the RPA on formation and cohesion (on r2SCAN's orbitals) gives Ta4Re3Pd (P4/mmm) a formation energy by the RPA of -0.34 eV per atom and a cohesive energy by the RPA of 7.77 eV per atom.

the RPA on formation and cohesion (on r2SCAN's orbitals) predicts that Ir₂La₃Os₄ (P3̄m1, No. 164) has a formation energy by the RPA of -0.19 eV per atom.

the RPA on formation and cohesion (on r2SCAN's orbitals) gives NiPt₃W₂ (Pmmn, No. 59) a formation energy by the RPA of -0.25 eV per atom and a cohesive energy by the RPA of 6.56 eV per atom.

Experiment gives Al2Cu (θ, I4/mcm) a formation enthalpy of -40.2 kJ/mol. the RPA on formation and cohesion (on r2SCAN's orbitals) gives fluorite-type Al₂Cu (Fm3̄m, No. 225) a formation energy by the RPA of -0.18 eV per atom and a cohesive energy by the RPA of 3.41 eV per atom.

the RPA on formation and cohesion (on r2SCAN's orbitals) predicts that ThNbC2 (Pnma) has a formation energy by the RPA of -0.52 eV per atom.

In experiments on HfO4Si (I41/amd), the formation enthalpy is -2050.6 kJ/mol (hafnon (zircon structure), 298 K, drop solution calorimetry). the RPA on formation and cohesion (on r2SCAN's orbitals) predicts that zircon-type HfO₄Si has a formation energy by the RPA of -3.45 eV per atom and a cohesive energy by the RPA of 6.89 eV per atom.

the RPA on formation and cohesion (on r2SCAN's orbitals) gives CoMnNiSi (F4̄3m, No. 216) (remark: from α-Mn and ferromagnetic hcp Co) a formation energy by the RPA of -0.29 eV per atom.

Experiment gives HfO2 (P21/c) a formation enthalpy of -1144.7 kJ/mol (monoclinic, 298 K) and a cohesive energy of 7.6959 eV per atom (monoclinic, 0 K). the RPA on formation and cohesion (on r2SCAN's orbitals) predicts that monoclinic HfO2 (P21/c) has a formation energy by the RPA of -3.78 eV per atom and a cohesive energy by the RPA of 7.53 eV per atom.